First-principles data

SCAN predicts that AgH2LiPt (space group C2/c, #15) (remark: doubtful: it includes the strain energy of another functional's geometry) has an enthalpy of mixing ΔH_mix from the Immm end members PtAg2H2 and PtLi2H2 of 14.27 meV/atom.
DFT-PBE predicts that chlorine replacing boron in B2C4Li (space group Cmmm, #65) (1 in 8) has an average bond length at the dopant site (3 nearest neighbors) of 2.115 Å and an atomic volume change ΔΩ/Ω0 of 9.992 %.
MACE-MPA-0 (machine-learned potential) gives C5Ge3Pb4Si4 (space group Pm, #6) an elastic Debye temperature θD of 234.9 K.
PET-MAD-S 1.6 (machine-learned potential) predicts that a Si6Ti2W(001) slab (space group C222, #21) (6.5 Å film) has a specific surface energy of 1.9 J/m2.